Calculated properties

a Si dangling bond (three O back bonds) near the SiO₂/Si(001) interface (model 2) (2.6 Å into the amorphous SiO2 from interface 1, total charge +1, reaction: Si-H + H on an anion → bare Si + H2) was studied in r2SCAN + transition-state theory with a kT/h prefactor (remark: one path at one site in one model; the reactants have a lower arrangement; the same calculation in HSE06 missed its lab check), where its base-10 logarithm of the zero-point-corrected forward rate in s⁻¹ at 125 °C equals 2.9 and its base-10 logarithm of the zero-point-corrected forward rate in s⁻¹ at 400 °C equals 7.2. a Si dangling bond (backed by three Si) near the interface of SiO2 on Si0.75Ge0.25(001) strained to Si (0.8 Å into the Si0.75Ge0.25 from interface 2, total charge 0, reaction: Si• + H2 → Si-H + H) was studied in r2SCAN+rVV10 + transition-state theory with a kT/h prefactor (remark: one path at one site in one model; the released atom ends up bonded, not free; an end point may not be fully relaxed; the same calculation in HSE06 missed its lab check), where its base-10 logarithm of the zero-point-corrected forward rate in s⁻¹ at 125 °C equals 0.8 and its base-10 logarithm of the zero-point-corrected forward rate in s⁻¹ at 400 °C equals 6.0. Within r2SCAN+rVV10 + transition-state theory with a kT/h prefactor, a C dangling bond back-bonded to three Si atoms near the interface of SiO₂ on the polar (0001) and (000-1) faces of 4H-SiC (0.8 Å into the 4H-SiC from interface 2, the C face, (000-1), of 4H-SiC against SiO2, total charge 0, reaction: C• + HF → C-F + H) (remark: one path at one site in one model; not checked against measurements) is found to have a base-10 logarithm of the zero-point-corrected forward rate in s⁻¹ at 125 °C of -23.5, a base-10 logarithm of the zero-point-corrected forward rate in s⁻¹ at 400 °C of -8.4, a log10 of the ZPE-corrected reverse rate constant in s⁻¹ at 125 °C of 5.1 and a log10 of the ZPE-corrected reverse rate constant in s⁻¹ at 400 °C of 8.5. Within HISS + transition-state theory with a kT/h prefactor, a Si dangling bond (backed by three Si, a centre of the Pb family) near the interface of Si(110) topped by SiO₂ and then HfO₂ (0.9 Å into the Si from interface 1, the upper (110) face of Si against SiO2, total charge 0, reaction: Si• + H2 → Si-H + H) (remark: one path at one site in one model; the released atom ends up bonded, not free; the same calculation in HSE06 missed its lab check) is found to have a base-10 logarithm of the zero-point-corrected forward rate in s⁻¹ at 125 °C of -2.3, a base-10 logarithm of the zero-point-corrected forward rate in s⁻¹ at 400 °C of 4.2, a log10 of the ZPE-corrected reverse rate constant in s⁻¹ at 125 °C of 3.6 and a log10 of the ZPE-corrected reverse rate constant in s⁻¹ at 400 °C of 7.6.